Simulation summary

Calculations on an N atom (in C6H18N3Sn; bonded to 2 C and Sn) of reacted Sn(NMe2)4 (split into C6H18N3Sn (on Ru) and C2H6N (on Ru)) on bare Ru(0001) (coverage 0.99 per nm²) with RPBE ΔSCF on r²SCAN+rVV10 geometries (remark: its lab check passed, but had no case like this; other products may be lower; the hole is probably overscreened in this small cell; a charge-transfer final state, so the main line may lie higher) yield an EB(N 1s) (EF = 0, calibrated to one experimental line) of 398.02 eV.
With PBE0-D3(BJ), we obtain for gaseous SiH3(NCO) an electric dipole moment of 2.12 D, an energy of the highest occupied molecular orbital of -8.72 eV, a calculated ΔE_HOMO-LUMO of 8.35 eV, a zero-point energy (ZPE) of 100.9 kJ mol⁻¹, a standard entropy S° at 298 K of 304 J/(mol K) and a harmonic wavenumber of the most intense infrared absorption of 2431 cm^-1.
Calculations on boron on Si sites in the tetragonal WSi2(110) / Ti-terminated TiN(111) coincidence interface (one solute atom per 0.71 nm², matched at 4:9 surface cells, rotated by 0.2°, TiN strained by 1.2% and 0.4%) with RPBE (remark: the same calculation in r2SCAN missed its lab check; an idealized interface, with no sites tried inside the TiN; the conductor would break within itself first) yield a Rice-Wang change in work of separation per solute atom, solute on the WSi2 fracture surface (negative if embrittling) of 0.71 eV.
Calculations on an In atom (with a share of the trapped electrons; neighbours O at 2.13, 2.20, 2.22, 2.28 and 2.59 Å; nearest metal In at 2.87 Å; 2.07 Å from the defect) at an O vacancy (charge 0; the missing O was bonded to 2 In and 2 Ga; nearest metals In at 2.1 Å, In at 2.1 Å, Ga at 2.1 Å, Ga at 2.4 Å and In at 3.5 Å) in amorphous In-Ga-Zn oxide (In:Ga:Zn = 3:2:1) with HSE06 ΔSCF on r²SCAN geometries (remark: not checked against measurements; a learned potential made the glass) yield an EB(In 3d) − ⟨EB(In 3d, defect-free film)⟩ of -0.58 eV.
With DFT (r2SCAN), we obtain for a Zn atom (bonded to 4 O at 1.93 to 2.00 Å) in amorphous In-Ga-Zn-O (In:Ga:Zn = 4:2:3) (defect-free, quenched sample 6) (remark: such values missed their lab check; a learned potential made the glass) a C_Q (e²qQ/h) of ⁶⁷Zn of 14.0 MHz and an EFG asymmetry parameter η of 0.76.
Calculations on an isolated TiO2(112) slab of 10 cation layers cleaved from bulk anatase (I41/amd) (bare) with r²SCAN+rVV10 (remark: not checked against measurements; the k-mesh can miss a band edge) yield an ionisation energy (mean of both faces) of 8.16 eV, a mean electron affinity of the two faces of 5.56 eV and a calculated band gap (counting any surface states) of 2.59 eV.
With r²SCAN+rVV10, we obtain for a pseudomorphic Ni overlayer on bare WC(0001)-W (remark: this method missed its lab check on wetting) an incremental formation energy per atom of layer 1 vs. unstrained bulk metal (negative values indicate wetting) of -0.15 eV, a per-atom energy of added monolayer 2 with the unstrained bulk metal as zero of 0.41 eV, a per-atom energy of added monolayer 3 with the unstrained bulk metal as zero of 0.61 eV, a formation energy of the first monolayer per unit area, from the bulk metal and the bare substrate of -0.33 J m-2 and an adsorption energy per atom of the first monolayer, free-atom reference (positive = exothermic) of 5.00 eV.
Calculations on the reaction Hf(OtBu)4 → Hf(OtBu)3* + OtBu* (Hf(OtBu)4 = tetrakis(tert-butoxo)hafnium) at a full inhibitor layer of pyridine (bound by pyridine → C5H4N* + ½ H2; 4.7 per nm²) on bare (110) face of tungsten (1.48 nm² cell, gas at 10 Pa) with transition-state theory on r²SCAN+rVV10 (remark: not checked against measurements; a structure isn't fully relaxed; from a constrained structure, not a true saddle; the final products' energy is unknown; the inhibitors move aside, over an unknown barrier; with estimated vibrations) yield a log10(r_net / s⁻¹) per site at 150 °C, competing reactions neglected of -57.1, a log10(r_net / s⁻¹) per site at 250 °C, competing reactions neglected of -47.6 and a log10(r_net / s⁻¹) per site at 350 °C, competing reactions neglected of -41.1.
With r²SCAN+rVV10//rev-vdW-DF2, we obtain for CH3CHCH2 adsorbed on the Rh(111) surface precovered with 4.0 × 10^14 CH3C/cm² (1.01 nm² cell) (remark: the same calculation in rev-vdW-DF2 missed its lab check on clean surfaces; the slab's lower magnetic state isn't used) a chemisorption or physisorption energy (negative if bound) of -1.32 eV and an adsorption energy penalty vs. the clean surface (positive = weaker binding) of 0.23 eV.
Calculations on Si_Al in RuAl(100) (Al termination, depth 2.8 Å) with RPBE on rescaled rev-vdW-DF2 geometries (remark: the same calculation in rev-vdW-DF2 missed its lab check on pure metals) yield an energy to replace one aluminum atom with silicon using the elemental solids as reservoirs of -0.15 eV and an energy of the impurity at this site relative to the same kind of site 5.8 Å deep (negative means more stable here) of 0.21 eV.
With transition-state theory on r²SCAN+rVV10, we obtain for MoF6 adsorbed on a full inhibitor layer of trimethoxy(propyl)silane (bound by Si(nPr)(OMe)3 + H* → SiC5H13O2* + CH4O; 2.8 per nm²) on a-SiO2 (4.1 OH/nm²) (1.45 nm² cell, gas at 10 Pa) (remark: not checked against measurements; one patch of a glass that a learned potential made; the slab has a lower form; with estimated vibrations) a log10 of the fractional coverage of physisorbed or chemisorbed intact molecules in equilibrium with the gas at 400 °C, not counting reactions of -9.8.
Calculations on the N-for-O substitution in amorphous In-Zn oxide with 1 In to every 2 Zn (charge -1, as a nitride ion, with N bonded to Zn at 1.90 Å, Zn at 2.05 Å, In at 2.08 Å, In at 2.10 Å) with DFT (r2SCAN) (remark: a learned potential made the glass) yield a highest harmonic frequency from a partial Hessian of the defect atoms only of 640 cm^-1 and a QTAIM charge of that N atom of -1.47 e.
With HSE06-D3(BJ)//r²SCAN+rVV10 with a ωB97M-V cluster correction, we obtain for the etch step (*Si)3Si• + SF4(g) → (*Si)3SiF + SF3(g) (the dangling bond taking F from SF4) on (111)-oriented silicon in which every top surface atom carries one H atom (1.15 nm² cell) (remark: not checked against measurements; a structure isn't fully relaxed) an E(separated products) − E(separated reactants) of -1.71 eV.
Calculations on NiCp(NO) adsorbed on Ni-terminated δ-Ni2Si(100) (axes b < a < c) with optB88-vdW//rev-vdW-DF2 (remark: the same calculation in rev-vdW-DF2 missed its lab check) yield a chemisorption or physisorption energy (negative if bound) of -2.87 eV and an E_form (ref. Ni(s), CH4(g), NH3(g), H2O(g), H2(g)) of 6.26 eV.
Calculations on the 30° Shockley partial on (0001) in hexagonal aluminum nitride (space group P63mc) (Burgers vector 1/3⟨1-100⟩, line along ⟨11-20⟩, glide plane (0001), core structure: Al core: glide set, with its core atoms paired along the line; N core: glide set, unreconstructed, dipole array with cores 14 Å apart) with DFT (r2SCAN) (remark: not checked against measurements) yield a coefficient of ln(R/rc) in the elastic energy per unit length of 0.226 eV/Å and a ΔV/L, averaged over the Al and N cores of 1.7 Å³/Å.
Calculations on the exchange reaction SiH(CH3)3(g) + Zn(C2H5)2(g) → Si(CH2CH3)(CH3)3(g) + ZnH(C2H5)(g) with ωB97X-D3(BJ) yield a d(Si–C) of the new bond in the first product of 1.88 angstrom, a Si-C Mayer BO (bond formed, product 1) of 1.07, a Hirshfeld atomic charge of silicon in product 1 of 0.38 e, a r(Zn–H) for the bond formed in the second product of 1.54 angstrom, a second-product Mayer bond order for the newly created Zn–H bond of 0.94 and a Zn Hirshfeld charge (product 2) of 0.41 e.
With unimolecular rate theory on CCSD(T)//PBE0-D3(BJ), we obtain for gaseous RuCl2(CO)3 (10 Pa in 100 Pa of N2) (remark: the same calculation in ωB97M-V missed its lab check on main-group rates; faster routes may be missing) a log₁₀ k_uni,tot (s⁻¹), upper bound for one-step decomposition at T = 100 °C of 6.9, a log₁₀ k_uni,tot (s⁻¹), upper bound for one-step decomposition at T = 200 °C of 6.9, a log₁₀ k_uni,tot (s⁻¹), upper bound for one-step decomposition at T = 300 °C of 6.8 and a log₁₀ k_uni,tot (s⁻¹), upper bound for one-step decomposition at T = 400 °C of 6.8.
With a collision-limit estimate on r²SCAN-D4//PBE0-D3(BJ), we obtain for the gas-phase reaction HfCl4(PMe3) → HfCl4 + PMe3 (remark: not checked against measurements) a log10 of an upper bound on the high-pressure rate constant in s⁻¹ at 200 °C of 7.4, a log10 of an upper bound on the high-pressure rate constant in s⁻¹ at 300 °C of 9.3 and a log10 of an upper bound on the high-pressure rate constant in s⁻¹ at 400 °C of 10.6.
With HSE06 (relaxed in HSE06), we obtain for one added water molecule (whole or as two hydroxyls) in amorphous In-Zn oxide (In:Zn = 1:5) (Fermi level at the conduction band minimum, against water vapour) (remark: a learned potential made the glass; not checked against measurements, and a related check on crystals missed; without dispersion) a standard deviation over sites beside voids of the formation energy (charge 0, as two hydroxyls) of 0.58 eV and a standard deviation over sites beside voids of the formation energy (charge 0, as a whole molecule) of 0.64 eV.
Calculations on an ordered monolayer of the carboxylic acid C7H6O2 (R-COOH → RCOO* + ½ H2, R = phenyl) on Co(0001) (clean surface) (4.76 molecules per nm², 2 per cell) with rev-vdW-DF2 (remark: not checked against measurements) yield an energy change per molecule on reaction of the gas with the uncoated surface (negative if energy is released) of -1.45 eV, an areal reaction energy ΔE/A (uncoated surface and gas as reference, ΔE < 0 favorable) of -6.9 eV/nm² and a WF of the uncoated surface of 5.23 eV.
With r²SCAN on r²SCAN+rVV10 geometries, we obtain for a Ge atom (in Cl2Ge; bonded to 2 Cl, and to Ni of the surface) of reacted GeCl4 (split into Cl3Ge (on Ni and Si) and Cl (on Si)) on clean NiSi(010) surface (indexed in Pnma with b as the shortest axis) (coverage 0.89 per nm²) (remark: the thin slab distorts; the surface is metastable, as it has a lower form; other products may be lower) a Bader effective charge of germanium in the ground state of 1.03 e, a q_Bader(Ge) with the core hole (hole charge included) of 0.85 e and an increase in the adsorbate's Bader electron population with the core hole (an overestimate of the charge transfer) of 1.03.
Calculations on dissociative attachment of a free electron to an isolated FeS molecule to form Fe⁻ and S with CCSD(T)//ωB97X-D3(BJ) (remark: not checked against measurements) yield a thermodynamic energy threshold E_thr at 0 K of 3.13 eV.
With PBE0-D3(BJ), we obtain for the gas-phase reaction Si(iBu)(OMe)3 → SiH(OMe)3 + Me2C=CH2 (remark: not checked against measurements) a reaction enthalpy ΔHr at T = 298 K of 126.2 kJ mol⁻¹ and a molar reaction entropy Δ_rS_m at 298 K and 1 bar of 185 J/(mol K).
Calculations on the reaction Mo(NH2)Cl3* → Mo(NH)Cl3* + H* on Mo/N-terminated β-Mo2N(001) with RPBE//rev-vdW-DF2 yield a forward activation barrier from the adsorbed reactant of 1.37 eV.
Calculations on the reaction N-H* + RuCpEt(CO)2 → N-RuEt(CO)2* + CpH (RuCpEt(CO)2 = dicarbonyl(cyclopentadienyl)(ethyl)ruthenium) at a full inhibitor layer of acetic acid (bound by AcOH + NH2* → C2H3O2* + NH3; 4.3 per nm²), less one molecule per cell, on amorphous Si3N4 film surface with NH2 and NH site densities of 4.3 and 4.3 nm⁻², respectively (1.16 nm² cell) with HSE06-D3(BJ)//r²SCAN+rVV10 (remark: not checked against measurements; its edge-sharing tetrahedra may be unusually reactive; one patch of a glass that a learned potential made; the slab has a lower form) yield a saddle-point energy relative to the isolated reactants of 1.75 eV, an activation barrier relative to the adsorbed state of 2.61 eV, a change in transition-state energy due to the inhibitor (inhibited − uninhibited, most favorable site on each) of 0.94 eV, a ΔE, separated reactants → adsorbed products of 1.17 eV and a ΔE, separated reactants → separated products of 1.44 eV.
Calculations on a vacancy of O in beta-Ga2O3 (space group C2/m) (on the O site with 3 Ga neighbours at a mean 1.91 Å, net spin 1 μB at charge +1 and 0 μB at charge 0, in a metastable form at charge 0) with DFT (r2SCAN) (remark: one charge is never the lowest (negative U); from an extrapolated curve; such barriers missed their lab check, and real ones can be far lower) yield a classical electron capture barrier at charge +1 from the configuration coordinate diagram of 0.00 eV.
With r²SCAN+rVV10, we obtain for an unsupported (111) nanosheet comprising 5 cationic layers of c-ZrO2 (Fm-3m) (bare, held to its symmetry) (remark: not checked against measurements; keeps its phase only while its symmetry is held) a surface stress along the 7.18 Å cell edge (tensile positive) of 5.40 N/m, a surface stress σs perpendicular to the 7.18 Å cell vector (negative if compressive) of 5.40 N/m and a magnitude of the surface stress fxy (x along the 7.18 Å cell edge) of 0.00 N/m.
Calculations on a Mg_Al center in α-aluminium oxide (space group R-3c) (charge -1, no free-carrier scattering, 1e20 defects/cm³) with HSE06 (partly with r²SCAN force constants) + T-matrix and Boltzmann transport (remark: the same calculation in r2SCAN missed its lab check on dopants that give free carriers; the defect's scattering is probably a little low) yield a ⟨τph-def⁻¹⟩ at 2 THz of 0.043 ns⁻¹, a ⟨τph-def⁻¹⟩ at 3 THz of 0.22 ns⁻¹, a ⟨τph-def⁻¹⟩ at 4 THz of 0.76 ns⁻¹, a ⟨τph-def⁻¹⟩ at 6 THz of 5.9 ns⁻¹, a ⟨τph-def⁻¹⟩ at 8 THz of 23 ns⁻¹ and a ⟨τph-def⁻¹⟩ at 12 THz of 62 ns⁻¹.
Calculations on Pt_Si in NiSi2(111) (Si termination, depth 1.4 Å) with RPBE on rescaled rev-vdW-DF2 geometries (remark: the same calculation in rev-vdW-DF2 missed its lab check on pure metals) yield an energy to replace one silicon atom with platinum using the elemental solids as reservoirs of -0.38 eV and an energy of the impurity at this site relative to the same kind of site 4.6 Å deep (negative means more stable here) of 0.27 eV.
Calculations on a Ga atom (bonded to 4 O; 3.85 Å from the defect) at an O vacancy (charge +2; the missing O was bonded to 1 Ga and 2 Zn; nearest metals Zn at 2.3 Å, Zn at 2.6 Å, Zn at 2.7 Å, Zn at 2.7 Å and Ga at 3.1 Å) in amorphous oxide of Ga and Zn in the atomic ratio 1:5 with LAK on r²SCAN geometries (remark: such values missed their lab check; a learned potential made the glass; includes a lasting rearrangement of the glass) yield a C_Q (e²qQ/h) of ⁷¹Ga of 11.0 MHz.
Calculations on the initial uptake of tetrakis(dimethylamido)hafnium after the inhibitor trimethylamine (100 Pa; a full layer wherever it stays) on clean ruthenium (0001) versus OH-terminated amorphous HfO2 (6.7 OH/nm²) (precursor at 10 Pa) with transition-state theory on r²SCAN+rVV10 (no better than guessing on published processes) (remark: this method missed its lab check on sticking probabilities; first steps on ideal surfaces, not a film's selectivity; one patch of a glass that a learned potential made; this approach missed its lab check on selectivity; uptake on Ru(0001) may be too high) yield a log10 of the relative uptake rate on Ru(0001) versus HfO2 at 150 °C of -15.0, a log10 of the relative uptake rate on Ru(0001) versus HfO2 at 250 °C of -14.1 and a log10 of the relative uptake rate on Ru(0001) versus HfO2 at 350 °C of -13.5.
Calculations on a Ga atom (bonded to 4 O; 3.09 Å from the defect) at an O vacancy (charge +2; the missing O was bonded to 1 In, 1 Ga and 2 Zn; nearest metals Zn at 2.6 Å, Zn at 2.9 Å, Ga at 3.1 Å, In at 3.1 Å and In at 3.4 Å) in amorphous In-Ga-Zn-O (In:Ga:Zn = 3:1:2) with LAK on r²SCAN geometries (remark: such values missed their lab check; a learned potential made the glass; includes a lasting rearrangement of the glass; the sign means little, as η is near 1) yield a C_Q (e²qQ/h) of ⁷¹Ga of 11.3 MHz.